compound, space group, functional, remark, net magnetic moment [μB per atom]
Mn4SiB2, Cmmm, r2SCAN meta-GGA, -, 0.00
NiO6Y3, "P-1, #2", r²SCAN+U, the magnetic order is undecided, 0.10
N4Nb2Ni, "P-1, #2", r2SCAN meta-GGA, -, 0.00
CdMn2UO6, P-1, r²SCAN+U, -, 0.00
HoSnTi3, "I4/mmm, #139", r2SCAN meta-GGA, 4f moments left out, 0.00
CdCo2NbP3, "Pm, #6", r²SCAN+rVV10, the magnetic order is undecided, 0.04
B6F6N6NiTi, "P312, #149", r²SCAN+rVV10, the magnetic order is undecided, 0.10
N5ScTi3, "Cmcm, #63", r²SCAN+rVV10, -, 0.00
Mn3MoNbP5, "R3m, #160", r²SCAN+rVV10, the magnetic order is undecided, 0.00
Li3NbTe4, P-43m, r²SCAN+rVV10, -, 0.00
rhombohedral BaCN2, -, r²SCAN+rVV10, -, 0.00
Al3B2, "P-3m1, #164", r2SCAN meta-GGA, -, 0.00
MoN2Sr, "Pna2_1, #33", r2SCAN meta-GGA, -, 0.00
C2MnO6Sr, "P-31c, #163", r²SCAN+U, -, 0.00
Cl13PRe2, "P2_1/m, #11", r²SCAN+rVV10, -, 0.00
NiO6SbSc2, "P-1, #2", r²SCAN+U+rVV10, -, 0.00